Simulation summary

NaAg₃HfS₄ (P4̄3m) by SOGGA11 -> average electron effective mass 0.43 mₑ
Bi₂Sb₂STe₅ (R3m), +1% uniaxial strain along [11-20] by r2SCAN+D3(BJ) -> average electron effective mass 0.23 mₑ